Ca-doped m-ZrO₂ (space group P21/c), 3.12 cat.% Ca, with 1.56% compensating and 3.12% uncompensated vacancies on the O sites, relaxed lattice parameters and positions (zero stress), one Zr₃₁CaO₆₁ SQS, no configurational averaging by HSE06 on r2SCAN+rVV10 geometries (remark: not checked against measurements) → offset of the highest occupied level from that of the polar Pca2_1 phase, aligned at the anions 0.86 eV, ΔE_C relative to the polar Pca21 phase (aligned at the anions) -0.07 eV
Mg-doped antipolar orthorhombic Pbca Hf₀.₇₅Zr₀.₂₅O₂ with 3.12% Mg on the cation sites and 1.56% charge-compensating O vacancies on the O sites, relaxed lattice parameters and positions (zero stress), one Hf₂₃Zr₈MgO₆₃ SQS, no configurational averaging by HSE06 on r2SCAN+rVV10 geometries (remark: not checked against measurements) → offset of the highest occupied level from that of the polar Pca2_1 phase, aligned at the anions -0.10 eV, ΔE_C relative to the polar Pca21 phase (aligned at the anions) 0.16 eV
antipolar orthorhombic (Pbca) Hf0.25Zr0.75O2 with Si on 3.12% of the cation sites, stress-free, one quasi-random Zr24Hf7SiO64 cell by HSE06 on r2SCAN+rVV10 geometries (remark: not checked against measurements) → offset of the highest occupied level from that of the polar Pca2_1 phase, aligned at the anions 0.04 eV, ΔE_C relative to the polar Pca21 phase (aligned at the anions) -0.24 eV